Calculated properties

1. ilmenite cadmium metastannate: DFT-r2SCAN cell volume per atom 13.0 Å3/atom